Simulation summary

## MnTl2F6 in P4/nmm
HSE results
cell volume per atom: 17.6 A^3/atom

## BiNi2U2 in P4/mbm
r²SCAN results
magnetic moment: 0.00 μB/atom